{"compound": "InGaZnO4", "space_group": "P2/m", "system": "Mg on Zn's site next to N on O's site, with its cations ordered, on the O site with 2 Ga + 2 Zn neighbours at a mean 1.99 Å, net spin 2 μB at charge +3 and 1 μB at charge +2, in a metastable form at charge +3", "method": "HISS + one-dimensional multiphonon theory with HSE06 coupling", "remark": "one charge is never the lowest (negative U); the pair isn't bound at some charges; the repulsion is overstated; such values missed their lab check badly, and real capture can be far faster", "direct multiphonon capture cross-section at 300 K (hole capture at charge +2) [cm²]": 7.1e-23}
{"compound": "Si(100)-(2×1), with one H on each dimer atom", "system": "band of the scissor of CH2 bonded to C and N (mixed with the antisymmetric deformation of CH3 bonded to C; 3 modes per cell) at the reacting site after the step Si-H* + Hf(NEt2)4 → Si-Hf(NEt2)3* + HNEt2, 1.2 nm² cell", "method": "r²SCAN+rVV10", "remark": "the product may have lower forms", "harmonic wavenumber (intensity-weighted mean) [cm-1]": 1496, "harmonic wavenumber with D in place of H [cm-1]": 1104}